r2SCAN meta-GGA run on V6Zn2C (P-62m) finished: Bader volume averaged over V sites = 11.5 Å³, Bader volume averaged over Zn sites = 16.4 Å³, Bader volume averaged over C sites = 10.4 Å³
r2SCAN meta-GGA run on CaAu₂Zn₂In (P-3m1, #164) finished: reflectance at 450 nm = 68 %, reflectance at 550 nm = 71 %, reflectance at 633 nm = 68 %, reflectance at 650 nm = 67 %
r2SCAN meta-GGA run on YCu₂Ga₂ (P4/nmm, #129) finished: G = 41.3 GPa, Young's modulus (Y) = 109 GPa, Poisson's ratio = 0.33, mass per unit volume = 7.03 g/cm3, bulk modulus = 105 GPa, universal anisotropy factor AU = 0.53
r2SCAN meta-GGA run on RbCe₂(PO₄)₃ (R-3c, #167) finished: P 3p electron count per atom (filled states) = 1.0, P 3p-band center vs. VBM (occupied states) = -4.62 eV, O 2p electron count per atom (filled states) = 4.9, O 2p-band center vs. VBM (occupied states) = -2.35 eV
r2SCAN meta-GGA run on Ba3Ga3Si (Imm2) finished: D(EF) = 0.47 per eV per atom
r2SCAN meta-GGA run on Ba₂Zn₂(PO₄)₂(TeO₃) (P2₁/c, #14) finished: elastic tensor component C46 = -4.2 GPa
r2SCAN meta-GGA run on Nd₃NiGa₁₀ (Pmmm, #47) finished: volume-normalised absorption cross-section of a small spherical particle in water over 400–700 nm = 11 μm²/μm³, volume-normalised absorption cross-section of a small spherical particle in water over 700–1350 nm = 4.1 μm²/μm³
r2SCAN+rVV10 shifted to the HSE06 gap run on Re₂PCl₁₃ (P2₁/m, #11) finished: refractive index n at 38° from [100] (λ = 589 nm) = 2.02, n (E ∥ b, λ = 589 nm) = 2.03, index of refraction at 589 nm for light polarized 29° from the c-axis = 2.28
r2SCAN meta-GGA run on MgAg₁₂In₃ (P4/mmm, #123) finished: imaginary dielectric function ε2 (interband only) at 3 eV = 6.4, imaginary dielectric function ε2 (interband only) at 5 eV = 3.3
r2SCAN+U run on Sr₂FeHfO₆ (P4/mmm, #123) finished: G = 103 GPa, Young's modulus (Y) = 256 GPa, Poisson's ratio = 0.24, mass per unit volume = 6.57 g/cm3, bulk modulus = 167 GPa, universal anisotropy factor AU = 0.08
r2SCAN+rVV10 run on Ta₂RhTe₆ (C2/m, #12) finished: Bader volume averaged over Rh sites = 17.3 Å³, Bader volume averaged over Ta sites = 15.9 Å³, Bader volume averaged over Te sites = 31.5 Å³
r2SCAN meta-GGA run on VNi₂Al₃ (P4/mmm, #123) finished: elastic tensor component C11 = 244 GPa, elastic tensor component C12 = 79.2 GPa, elastic tensor component C13 = 117 GPa, elastic tensor component C33 = 188 GPa, elastic tensor component C44 = 137 GPa, elastic tensor component C66 = 84.3 GPa
r2SCAN+U run on CuMg14FeO16 (Pmmm) finished: B0 = 168 GPa
r2SCAN meta-GGA run on Zr2NiIr2CuAl2 (P-4m2) finished: magnitude of CQ(Ni) = 0.995 MHz, highest Ni NQR frequency = 0.501 MHz, principal EFG component Vzz at the Cu site = -0.16 ×10²¹ V/m², (Vxx − Vyy)/Vzz at the Cu site = 0.25, magnitude of CQ(Cu) = 0.876 MHz, highest Cu NQR frequency = 0.442 MHz
r2SCAN meta-GGA run on thallium(I) perchlorate (TlClO₄) (Pnma, #62) finished: elastic tensor component C44 = 3.7 GPa, elastic tensor component C55 = 6.7 GPa, elastic tensor component C66 = 9.7 GPa
r2SCAN+U run on EuCo₂(AsO₄)₂ (R-3, #148) finished: calculated band gap = 0.00 eV